Calculated properties

crystal; symmetry; case; method; remark; result; experimental value
Nb3FeRh2; #123; -; DFT-r2SCAN; doubtful; "shear modulus (Hill average) 53.40 GPa; Young's modulus (Hill average) 147.7 GPa; elastic constant C11 306.4 GPa; elastic constant C12 138.7 GPa; elastic constant C13 180.0 GPa; elastic constant C33 279.0 GPa"; -
Ga2Al3P4As; #44; ε_biax = -2.4% in the (010) plane; DFT-HSE06; -; computed band gap 1.81 eV; -
Hf2ZrS2Se4; #156; -; DFT (LDA); doubtful: it includes the strain energy of another functional's geometry; energy of formation -1.44 eV/atom; -
zinc-blende ZnSe; -; ε_biax = -1% in the (110) plane; revPBE0; -; computed smallest direct gap 3.187 eV; unstrained ZnSe (F-43m): band gap 2.58 eV (298 K, direct)
CaGeS2; Pm; -; DFT-HSE06; -; computed smallest direct gap 0.970 eV; -
CaAg3Si; #107; -; DFT-r2SCAN; -; phonon-limited resistivity at 300 K 20.9 μΩ cm; -
C15 LaRu2; -; -; DFT-HSE06; -; density of states within about 0.2 eV of the Fermi level 0.643 states/eV per atom; -
CdZn5Se6; P3m1; -; DFT-PBEsol; doubtful; static permittivity 10.3; -
TeP2O6F2; P-3; -1% biaxial strain in the (0001) plane; HSE06+D3; -; volume 14.4 Å³/atom; -
Sr2CaBN3; #123; -; MACE-MPA-0 (machine-learned potential); -; volume 17.0 Å³/atom; -
Zn4SSeTe2; #8; +1.5% uniaxial strain parallel to [010]; PET-OMat-S (machine-learned potential); -; volume 25.8 Å³/atom; -
V4GeTe8; #216; -; DFT-HSE06; -; largest spin moment on one atom 2.083 μB; -
K2TaNbO6; #44; ε_biax = -2% in the (010) plane; DFT-r2SCAN; doubtful: the cell's symmetry or starting geometry may have kept it from a lower structure; mean electronic relative permittivity 5.256; -
double half-Heusler Ti2Ni2InSb; -; -; DFT-HSE06; -; energy of formation -0.56 eV/atom; -
Pb6S5Te; C2/m; -; DFT-PBEsol; -; volume 27.0 Å³/atom; -
SrCuSi; P4/nmm; -; MS-B86bl; -; density of states within about 0.2 eV of the Fermi level 0.471 states/eV per atom; -